Calculated properties

scheelite-type barium tungsten oxide, initial symmetry C2/c / LDA / energy relative to the I41/a structure 0.010 meV/atom